Calculated properties

a-In-Ga-O (cation ratio In:Ga = 2:1), In atom (bonded to 6 O at 2.05 to 2.56 Å), quenched structure 5, no defects | HSE06 on r2SCAN geometries (remark: such values missed their lab check, which had only other elements; a learned potential made the glass) | quadrupole coupling C_Q of ¹¹⁵In 261 MHz
amorphous In-Zn oxide (In:Zn = 1:2), In atom (bonded to 4 O and 1 H; to 5 O without the defect; 1.95 Å from the defect) at an O vacancy holding two H (charge +2; as one H on metal and a hydroxyl; the missing O was bonded to 2 In and 2 Zn; nearest metals Zn at 1.9 Å, In at 2.4 Å, Zn at 2.7 Å, In at 2.7 Å and Zn at 3.1 Å) | r2SCAN (remark: such values missed their lab check, which had only other elements; a learned potential made the glass) | quadrupole coupling C_Q of ¹¹⁵In 269 MHz | field-gradient asymmetry η 0.81
amorphous oxide with a metal composition of In:Ga:Zn = 3:1:1, In atom (bonded to 5 O; 3.74 Å from the defect) at interstitial H (charge -1; as a hydroxyl; nearest metals Zn at 2.6 Å, In at 2.9 Å, In at 2.9 Å, Ga at 3.0 Å and In at 3.1 Å) | HSE06 on r2SCAN geometries (remark: such values missed their lab check, which had only other elements; a learned potential made the glass; it may ionize in a larger cell; metals trap two of the electrons, and in HSE06 such forms are almost never as stable as charge +1; the sign means little, as η is near 1) | quadrupole coupling C_Q of ¹¹⁵In -231 MHz
a-In-Ga-O (cation ratio In:Ga = 1:1), In atom (bonded to 5 O; 3.60 Å from the defect) at two interstitial H from a split H2 (charge 0; as one H on metal and a hydroxyl; the metals nearest to either H are In at 1.8 Å, Ga at 2.3 Å, In at 2.7 Å, In at 2.7 Å and In at 2.8 Å) | r2SCAN (remark: such values missed their lab check, which had only other elements; a learned potential made the glass) | quadrupole coupling C_Q of ¹¹⁵In -424 MHz | field-gradient asymmetry η 0.60
amorphous oxide with a metal composition of In:Ga:Zn = 4:1:1, In atom (bonded to 5 O; 3.24 Å from the defect) at an O vacancy (charge +2; the missing O was bonded to 2 In and 1 Ga; nearest metals In at 2.5 Å, Ga at 2.6 Å, In at 2.6 Å, In at 3.2 Å and In at 3.5 Å) | HSE06 on r2SCAN geometries (remark: such values missed their lab check, which had only other elements; a learned potential made the glass) | quadrupole coupling C_Q of ¹¹⁵In -199 MHz
amorphous In-Ga-Zn oxide (In:Ga:Zn = 2:1:3), In atom (bonded to 5 O at 2.09 to 2.24 Å), defect-free, quenched sample 7 | HSE06 on r2SCAN geometries (remark: such values missed their lab check, which had only other elements; a learned potential made the glass) | quadrupole coupling C_Q of ¹¹⁵In 300 MHz
In2O3 in the amorphous phase, In atom (bonded to 4 O and 1 H; to 5 O without the defect; 2.39 Å from the defect) at an O vacancy holding two H (charge +2; as one H on metal and a hydroxyl; the missing O was bonded to 4 In; nearest metals In at 2.0 Å, In at 2.3 Å, In at 2.4 Å, In at 2.9 Å and In at 4.0 Å) | r2SCAN (remark: such values missed their lab check, which had only other elements; a learned potential made the glass) | quadrupole coupling C_Q of ¹¹⁵In -177 MHz | field-gradient asymmetry η 0.32
amorphous oxide with a metal composition of In:Ga:Zn = 2:3:1, In atom (bonded to 5 O; 3.50 Å from the defect) at interstitial H (charge -1; as H on metal; nearest metals Ga at 1.9 Å, In at 1.9 Å, Ga at 3.0 Å, Ga at 3.2 Å and Ga at 3.3 Å) | r2SCAN (remark: such values missed their lab check, which had only other elements; a learned potential made the glass; usually not the lowest form at this charge) | quadrupole coupling C_Q of ¹¹⁵In -67 MHz | field-gradient asymmetry η 0.61
amorphous oxide with a metal composition of In:Ga:Zn = 1:4:1, In atom (bonded to 6 O; 3.46 Å from the defect) at interstitial H (charge -1; as a hydroxyl; nearest metals Ga at 2.3 Å, Ga at 2.5 Å, Ga at 2.5 Å, Ga at 2.9 Å and In at 3.3 Å) | r2SCAN (remark: such values missed their lab check, which had only other elements; a learned potential made the glass; metals trap two of the electrons, and in HSE06 such forms are almost never as stable as charge +1; includes a lasting rearrangement of the glass) | quadrupole coupling C_Q of ¹¹⁵In 109 MHz | field-gradient asymmetry η 0.80
amorphous In-Ga-Zn oxide (In:Ga:Zn = 3:2:1), In atom (bonded to 4 O and 1 H; to 5 O without the defect; 1.99 Å from the defect) at interstitial H (charge -1; as H on metal; nearest metals Zn at 1.7 Å, In at 2.0 Å, Ga at 3.0 Å, In at 3.3 Å and Zn at 3.4 Å) | LAK on r2SCAN geometries (remark: such values missed their lab check, which had only other elements; a learned potential made the glass; usually not the lowest form at this charge; includes a lasting rearrangement of the glass) | quadrupole coupling C_Q of ¹¹⁵In 214 MHz
amorphous In-Ga-Zn oxide (In:Ga:Zn = 10:1:1), In atom (bonded to 5 O; 3.27 Å from the defect) at an O vacancy with one H 2.5 Å away (charge -1; as H on metal; the missing O was bonded to 3 In and 1 Ga; the metals nearest to the vacant site are Ga at 1.6 Å, In at 2.1 Å, In at 2.2 Å, In at 2.4 Å and In at 3.6 Å) | r2SCAN (remark: such values missed their lab check, which had only other elements; a learned potential made the glass; the structure isn't a minimum in HSE06; metals trap two of the electrons, and in HSE06 such forms are almost never as stable as charge +1) | quadrupole coupling C_Q of ¹¹⁵In 161 MHz | field-gradient asymmetry η 0.47
a-In-Zn-O (cation ratio In:Zn = 2:1), In atom (bonded to 5 O; 3.93 Å from the defect) at an O vacancy (charge +2; the missing O was bonded to 2 In and 2 Zn; nearest metals Zn at 2.0 Å, In at 2.2 Å, Zn at 2.3 Å, In at 2.4 Å and In at 3.6 Å) | LAK on r2SCAN geometries (remark: such values missed their lab check, which had only other elements; a learned potential made the glass; includes a lasting rearrangement of the glass) | quadrupole coupling C_Q of ¹¹⁵In 164 MHz
a-In-Ga-O (cation ratio In:Ga = 1:5), In atom (with a share of the trapped electrons; neighbours O at 2.12, 2.14, 2.17 and 2.29 Å; nearest metal Ga at 2.66 Å; 1.8 Å from the defect) at an O vacancy (charge 0; the missing O was bonded to 1 In and 2 Ga; nearest metals Ga at 1.5 Å, In at 1.8 Å, Ga at 2.3 Å, Ga at 3.2 Å and Ga at 3.4 Å) | r2SCAN (remark: such values missed their lab check, which had only other elements; a learned potential made the glass) | quadrupole coupling C_Q of ¹¹⁵In 374 MHz | field-gradient asymmetry η 0.44
a-In-Zn-O (cation ratio In:Zn = 5:1), In atom (bonded to 5 O; 3.10 Å from the defect) at interstitial H (charge +1; as a hydroxyl; nearest metals In at 2.6 Å, In at 2.7 Å, In at 2.7 Å, In at 2.8 Å and In at 2.8 Å) | LAK on r2SCAN geometries (remark: such values missed their lab check, which had only other elements; a learned potential made the glass) | quadrupole coupling C_Q of ¹¹⁵In 214 MHz
a-In-Zn-O (cation ratio In:Zn = 1:1), In atom (bonded to 5 O and 1 H; to 6 O without the defect; 2.07 Å from the defect) at an O vacancy holding one H (charge -1; as H on metal; the missing O was bonded to 3 In; nearest metals In at 2.1 Å, In at 2.2 Å, In at 2.3 Å, Zn at 3.1 Å and Zn at 3.2 Å) | LAK on r2SCAN geometries (remark: such values missed their lab check, which had only other elements; a learned potential made the glass; it may ionize in a larger cell; metals trap two of the electrons, and in HSE06 such forms are almost never as stable as charge +1; the sign means little, as η is near 1) | quadrupole coupling C_Q of ¹¹⁵In -120 MHz
amorphous oxide with a metal composition of In:Ga:Zn = 2:1:1, In atom (bonded to 5 O; 3.99 Å from the defect) at an O vacancy holding one H (charge -1; as H on metal; the missing O was bonded to 1 Ga and 2 Zn; nearest metals Zn at 1.6 Å, Ga at 1.6 Å, Zn at 2.6 Å, Zn at 2.7 Å and Zn at 3.4 Å) | r2SCAN (remark: such values missed their lab check, which had only other elements; a learned potential made the glass; it may ionize in a larger cell; metals trap two of the electrons, and in HSE06 such forms are almost never as stable as charge +1) | quadrupole coupling C_Q of ¹¹⁵In -154 MHz | field-gradient asymmetry η 0.60
a-In-Ga-O (cation ratio In:Ga = 3:1), In atom (neighbours O at 2.11, 2.16, 2.16, 2.20, 2.20 and 2.24 Å; nearest metal In at 3.17 Å; 2.71 Å from the defect) at interstitial H (charge +1; as a hydroxyl; nearest metals In at 2.5 Å, In at 2.7 Å, In at 2.9 Å, In at 3.0 Å and In at 3.1 Å) | r2SCAN (remark: such values missed their lab check, which had only other elements; a learned potential made the glass) | quadrupole coupling C_Q of ¹¹⁵In -148 MHz | field-gradient asymmetry η 0.58
amorphous oxide with a metal composition of In:Ga:Zn = 2:1:2, In atom (with a share of the trapped electrons; neighbours O at 2.17, 2.21, 2.28, 2.29 and 2.33 Å; nearest metal In at 2.84 Å; 3.04 Å from the defect) at interstitial H (charge -1; as a hydroxyl; nearest metals Zn at 2.5 Å, In at 2.7 Å, In at 2.8 Å, In at 3.0 Å and Zn at 3.1 Å) | LAK on r2SCAN geometries (remark: such values missed their lab check, which had only other elements; a learned potential made the glass; metals trap two of the electrons, and in HSE06 such forms are almost never as stable as charge +1; includes a lasting rearrangement of the glass) | quadrupole coupling C_Q of ¹¹⁵In -109 MHz | field-gradient asymmetry η 0.42
amorphous In-Ga-Zn oxide (In:Ga:Zn = 1:1:4), In atom (bonded to 6 O; 3.85 Å from the defect) at an O vacancy with one H 3.0 Å away (charge -1; as H on metal; the missing O was bonded to 1 In and 2 Zn; the metals nearest to the vacant site are In at 1.5 Å, Zn at 1.7 Å, Zn at 2.6 Å, Ga at 3.1 Å and Zn at 3.1 Å) | HSE06 on r2SCAN geometries (remark: such values missed their lab check, which had only other elements; a learned potential made the glass; metals trap two of the electrons, and in HSE06 such forms are almost never as stable as charge +1) | quadrupole coupling C_Q of ¹¹⁵In 250 MHz
a-In-Ga-O (cation ratio In:Ga = 1:2), In atom (bonded to 6 O; 2.84 Å from the defect) at an O vacancy (charge +2; the missing O was bonded to 1 In and 3 Ga; nearest metals Ga at 1.8 Å, Ga at 2.3 Å, In at 2.8 Å, Ga at 3.2 Å and Ga at 3.5 Å) | LAK on r2SCAN geometries (remark: such values missed their lab check, which had only other elements; a learned potential made the glass) | quadrupole coupling C_Q of ¹¹⁵In 313 MHz
amorphous oxide with a metal composition of In:Ga:Zn = 1:1:2, In atom (with a share of the trapped electrons; neighbours O at 2.15, 2.15, 2.22 and 2.31 Å; H at 2.37 Å; nearest metal Ga at 2.74 Å; 2.03 Å from the defect) at an O vacancy holding one H (charge -1; as H on metal; the missing O was bonded to 1 In, 1 Ga and 2 Zn; nearest metals In at 2.0 Å, Zn at 2.0 Å, Zn at 2.1 Å, Ga at 2.2 Å and Zn at 3.4 Å) | r2SCAN (remark: such values missed their lab check, which had only other elements; a learned potential made the glass; metals trap two of the electrons, and in HSE06 such forms are almost never as stable as charge +1) | quadrupole coupling C_Q of ¹¹⁵In -223 MHz | field-gradient asymmetry η 0.20
a-InGaZnO4 at a low density of 4.75 g/cm³, In atom (bonded to 5 O; 3.82 Å from the defect) at an O vacancy holding two H (charge 0; as two H on metals; the missing O was bonded to 1 In and 3 Zn; nearest metals Zn at 1.8 Å, In at 1.9 Å, Zn at 2.0 Å, Zn at 3.2 Å and Zn at 3.2 Å) | r2SCAN (remark: such values missed their lab check, which had only other elements; a learned potential made the glass; includes a lasting rearrangement of the glass; the sign means little, as η is near 1) | quadrupole coupling C_Q of ¹¹⁵In 68 MHz | field-gradient asymmetry η 0.94
amorphous oxide with a metal composition of In:Ga:Zn = 5:1:6, In atom (bonded to 5 O at 2.07 to 2.24 Å), quenched structure 6, no defects | HSE06 on r2SCAN geometries (remark: such values missed their lab check, which had only other elements; a learned potential made the glass) | quadrupole coupling C_Q of ¹¹⁵In -160 MHz
amorphous oxide with a metal composition of In:Ga:Zn = 5:1:3, In atom (bonded to 6 O at 2.10 to 2.42 Å), quenched structure 5, no defects | HSE06 on r2SCAN geometries (remark: such values missed their lab check, which had only other elements; a learned potential made the glass) | quadrupole coupling C_Q of ¹¹⁵In -174 MHz
a-In-Zn-O (cation ratio In:Zn = 1:3), In atom (bonded to 5 O; 3.31 Å from the defect) at an O vacancy holding one H (charge +1; as H on metal; the missing O was bonded to 1 In and 3 Zn; nearest metals In at 1.8 Å, Zn at 2.1 Å, Zn at 2.2 Å, Zn at 2.2 Å and In at 3.3 Å) | r2SCAN (remark: such values missed their lab check, which had only other elements; a learned potential made the glass) | quadrupole coupling C_Q of ¹¹⁵In 288 MHz | field-gradient asymmetry η 0.70